## LaAuGa2Al4 (P4/mmm)
PBEsol results
remark: without LO-TO splitting
top optical phonon: 340 cm-1